compound & space group & case & functional & remark & result & expt. \\
\hline
PdNb & P4/mmm, tetragonal & - & HSE & - & density of states within about 0.2 eV of the Fermi level 0.596 states/eV per atom; mean Fermi velocity 7.297 10⁵ m/s & - \\
Al$_{4}$Ga$_{4}$N$_{5}$As$_{3}$ & Cm, monoclinic & - & WC & - & density of states within about 0.4 eV of the Fermi level 0.081 states/eV per atom & - \\
Ir$_{3}$Si & - & (101)-oriented film, around 11 angstroms thick, outermost iridium swapped out for platinum & GGA-PBEsol & doubtful: the average over energy may be far from the value at the Fermi level itself, and can even change the other way & density of states within about 0.2 eV of the Fermi level 0.813 states/eV per atom & - \\
Y$_{2}$PTe & R3m, rhombohedral & - & r²SCAN+SOC & - & density of states within about 0.4 eV of the Fermi level 0.424 states/eV per atom & - \\
Ga$_{3}$In$_{2}$P$_{4}$As(010) surface & Cm, monoclinic & thickness t = 4.0 Å & HSE & - & surface energy 0.54 J/m2 & - \\
K2NaH3Cl6 & C2/m & - & HSE & - & volume 28.6 Å³/atom & - \\
GaIn$_{3}$As$_{3}$Sb & P1, triclinic & neutral In antisite on the Sb site ($\mathrm{In_{Sb}}$), supercell size: 32 atoms, reference: pure elements & GGA-PBEsol & - & defect formation energy 1.27 eV & - \\
Cu$_{3}$Gd$_{3}$Sb$_{4}$ & I$\bar{4}$3d, cubic & Sn substituting for Sb ($\mathrm{Sn_{Sb}}$), on 1 of 16 sublattice sites & HSE & doubtful & calculated widest gap near the Fermi level 0.480 eV & - \\
InTi$_{4}$MgN$_{2}$(11$\bar{2}$0) surface & P$\bar{6}$m2, hexagonal & thickness t = 4.6 Å & GGA-PBEsol & - & surface energy 2.02 J/m2 & - \\
CuZrHfSi$_{4}$ & - & (001)-oriented film, roughly 7 angstroms thick, using the ordered phase's crystallographic axes, outermost copper atoms replaced by silver & HSE & - & work function 4.31 eV & - \\
Al$_{6}$Ni$_{2}$CoRu$_{3}$ & Amm2, orthorhombic & neutral Co antisite on the Al site ($\mathrm{Co_{Al}}$) (next to 6 Al, 4 Ni and 4 Ru), supercell size: 24 atoms, reference: pure elements & MS0 & doubtful: it includes the strain energy of another functional's geometry & defect formation energy 1.74 eV & - \\
PdPt$_{2}$Ca$_{2}$Sr$_{2}$ & R3m, rhombohedral & - & GGA-PBEsol & - & longitudinal speed of sound in a polycrystal 3.373 km/s; transverse speed of sound in a polycrystal 1.754 km/s; elastic Debye temperature 199.1 K & - \\
SnTaHfSe$_{6}$ & Cm, monoclinic & - & r²SCAN+D3(BJ)-ATM+SOC & - & density of states within about 0.2 eV of the Fermi level 0.240 states/eV per atom & - \\
Ba2Bi5As & Cm & - & MACE-MPA-0 (machine-learned potential) & - & energy of formation -0.46 eV/atom & - \\
NbTiCAs(11$\bar{2}$0) surface & P$\bar{3}$m1, trigonal & thickness t = 8.1 Å & r²SCAN+D3(BJ)-ATM & - & surface energy 2.57 J/m2 & - \\
Y$_{5}$BSe$_{4}$ & I4/m, tetragonal & neutral B vacancy ($\mathrm{V_{B}}$), supercell size: 40 atoms, reference: pure elements & PET-MAD-S 1.6 (machine-learned potential) & - & defect formation energy 1.34 eV & - \\
ZnCo$_{2}$RhSc$_{4}$ & R$\bar{3}$m, rhombohedral & Ni substituting for Rh ($\mathrm{Ni_{Rh}}$), on 1 of 4 sublattice sites & GGA-PBEsol & - & substitution energy 1.00 eV & - \\
L12 MnPt3 & Pm-3m & - & r²SCAN+rVV10 & - & density of states within about 0.4 eV of the Fermi level 0.672 states/eV per atom; largest spin moment on one atom 4.087 μB & ordered moment 3.64 μB (Cu3Au type, for Mn, ordered state) \\
NiMgO$_{3}$ & R$\bar{3}$, rhombohedral & - & LDA & - & calculated band gap 1.10 eV & - \\
CrInO$_{2}$ & R$\bar{3}$m, rhombohedral & Mg substituting for In ($\mathrm{Mg_{In}}$), on 1 of 7 sublattice sites & PBEsol+DMFT & - & largest lasting moment of a d shell in the paramagnet 2.909 μB; largest instantaneous moment of a d shell 3.058 μB & - \\
Ba$_{2}$Ca$_{2}$SbBiS & I4mm, tetragonal & - & HSE & - & calculated band gap 1.08 eV & - \\
MnCu$_{2}$SiSe$_{4}$ & Pmn2$_{1}$, orthorhombic & Ga substituting for Si ($\mathrm{Ga_{Si}}$), on 1 of 4 sublattice sites & LDA & - & net spin moment of the cell 19 μB; largest spin moment on one atom 4.286 μB & - \\
FeB-type TiSi & Pnma, orthorhombic & Sb substituting for Ti ($\mathrm{Sb_{Ti}}$), on 1 of 16 sublattice sites & HISS & - & density of states within about 0.4 eV of the Fermi level 0.306 states/eV per atom & - \\
NbTiPb$_{2}$O$_{6}$ & P4/mmm, tetragonal & - & r²SCAN & - & volume 12.8 Å³/atom & - \\